Simulation summary

Within HSE06 on r2SCAN geometries, an In atom (bonded to 5 O; 3.39 Å from the defect) at interstitial H (charge +1; as a hydroxyl; nearest metals Ga at 2.4 Å, Ga at 2.5 Å, In at 2.7 Å, Ga at 2.9 Å and Ga at 3.0 Å) in amorphous In-Ga-Zn oxide (In:Ga:Zn = 2:3:1) (remark: such values missed their lab check, which had only other elements; a learned potential made the glass) is found to have a quadrupole coupling C_Q of ¹¹⁵In of -53 MHz.

one H$_2$ molecule on unsupported monolayer 1H-MoSe$_2$ with a single top-side Se vacancy was studied in RPBE-D3(0) on r2SCAN+rVV10 geometries (remark: r2SCAN+rVV10 missed its lab check on the few such cases measured; the molecule can also react with the sheet), where its adsorption energy (in its physisorption well on the upper side, negative if bound) equals -0.097 eV.

RuAl (Pm$\bar{3}$m) (in tension along [210], other stresses relaxed) was studied in r2SCAN, where its strain energy (at 1% tensile strain) equals 1.1 meV/atom, its strain energy (at 2.5% tensile strain) equals 6.8 meV/atom, its strain energy (at 5% tensile strain) equals 26.1 meV/atom, its strain energy (at 7.5% tensile strain) equals 56.0 meV/atom, its strain energy (at 10% tensile strain) equals 95.0 meV/atom and its strain energy (at 12.5% tensile strain) equals 141.5 meV/atom.

Lu-doped wurtzite GaN with Lu on 33.3% of cation sites ((0001) film at +2% biaxial strain, one quasi-random Ga32Lu16N48 cell, single domain) was studied in r2SCAN+rVV10 (remark: this method missed its lab check), where its piezoelectric constant d33,f of a clamped film (along its normal) equals 11.65 pm/V.

a single silver adatom at a close-packed step of Rh(100) was studied in transition-state theory on r2SCAN+rVV10 with PBEsol's prefactor (remark: this method missed its lab check on barriers; the program warned about an electronic state; the slab's magnetism may be an artefact), where its rate per path of hopping on the terrace (25 °C) equals 17000 s⁻¹, its rate per path of hopping on the terrace (100 °C) equals 750000 s⁻¹, its rate per path of hopping on the terrace (250 °C) equals 5.5e+07 s⁻¹ and its rate per path of hopping on the terrace (400 °C) equals 6e+08 s⁻¹.

a Nb monomer on bare NiAl(110) was studied in rev-vdW-DF2 (remark: the same calculation in r2SCAN+rVV10 missed its lab check on barriers), where its hopping diffusion barrier in the easiest direction equals 0.700 eV and its hopping diffusion barrier in the second easiest direction equals 0.918 eV.

Within r2SCAN, an O atom (bonded to 1 Ga and 2 Zn; 3.26 Å from the defect) at an O vacancy (charge 0; the missing O was bonded to 4 Zn; nearest metals Zn at 1.6 Å, Zn at 1.8 Å, Zn at 1.8 Å, Zn at 2.9 Å and Zn at 3.1 Å) in amorphous indium gallium zinc oxide with an atomic ratio of In:Ga:Zn = 1:3:6 (remark: not checked against measurements; a learned potential made the glass; with the core hole its sign may differ) is found to have an initial-state O 1s binding-energy shift (relative to its element's mean in the defect-free film) of -0.27 eV and an initial-state O 1s binding-energy shift (relative to the same atom without the defect) of -0.02 eV.

Cu_4 on bare Ge(100)-p(2×2) featuring buckled surface dimers, no passivation (lowest form found, unreacted with the surface) was studied in PBEsol (remark: the same calculation in r2SCAN+rVV10 missed its lab check; an atom lies within the surface; may include a change of the surface itself; includes the cost of raising sunken adatoms to the surface; includes a change of depth between the clusters), where its energy to detach one atom as an isolated adatom equals -0.46 eV.